Computed values

With rev-vdW-DF2, we obtain for Ta(CH3O)2(NH3)* → Ta(CH3O)2* + NH3* on TaN(10-11) (ε phase, N-term.) (remark: the barrier may be too low, as DFT didn't follow the whole path) a breaking Ta-N bond distance at the TS of 2.86 Å, a modulus of the imaginary harmonic frequency of the transition structure on a rigid slab of 133 1/cm, a total net Bader charge of the adsorbed species in the TS geometry of 0.59 e and a zero-point energy correction to the forward activation energy of -0.03 eV.